Simulation summary

TASK on r2SCAN+rVV10 geometries gives 2H-MoTe2:Zr (P63/mmc, [Zr] = 5.4×10²⁰ cm⁻³, 4.17% of Mo sites) (bulk layered material, dopants in the neutral charge state, periodically repeated, pristine-host r2SCAN+rVV10 cell, C2v (mm2) point symmetry at the dopant site, without SOC) (remark: not checked against measurements; another form is close in energy, and other methods may prefer it) a percentage contribution of zirconium to the conduction band minimum (CBM) of 0.6 % and a conduction-band-edge spin splitting ΔEc (minority − majority) of 0.080 eV.